We ran r²SCAN+rVV10 on Nowotny–Juza LiZnN (100) deposited on cubic YN (100) and found that its separation work is 2.15 J m⁻², its shortest interatomic distance across the interface is 1.93 angstrom and its interface dipole potential is 0.561 eV.
We ran r²SCAN+rVV10 on hexagonal NiSb (0001) deposited on trigonal MgBr2 (0001) and found that its shortest interatomic distance across the interface is 2.38 angstrom and its interface dipole potential is 1.78 eV.